First-principles data

ordered Ta$_{0.5}$Nb$_{0.5}$P (space group P-6) by r2SCAN => electronic density of states near the Fermi level (within about 0.4 eV) 0.374 states/eV per atom
Bi1 Ge1 S4 Sb1 (space group I-4m2) by SevenNet-0 (machine-learned potential) (remark: without LO-TO splitting) => top zone-centre optical mode 235 cm⁻¹
Al3P2As (space group P3m1), -2.4% biaxial strain in the (0001) plane by GFN1-xTB (tight binding) => strain energy 12.18 meV atom⁻¹, mean in-plane stress σ$_{∥}$ (positive = tensile) -3.952 GPa
spinel Co$_{2}$TiO$_{4}$ (space group Fd-3m) by LDA (remark: doubtful) => atomic volume 9 Å^3/atom
Ti4Al2CN (space group P-3m1), -2.4% biaxial strain in the (10-10) plane by revPBE => electronic density of states near the Fermi level (within about 0.2 eV) 0.435 states/eV per atom
Ga1 O4 Sc1 Zn1 (space group R3m), -1.5% uniaxial strain parallel to [11-20] by PBE => atomic volume 12 Å^3/atom
Bi1 Cs1 Mg1 (space group P4/nmm) by PBEsol (remark: doubtful) => mean clamped-ion dielectric constant 9.978, directionally averaged long-wavelength refractive index 3.159
S4 Ta1 Ti1 (space group P-6m2) by revPBE (remark: doubtful: it includes the strain energy of another functional's geometry) => formation enthalpy -1.0 eV per atom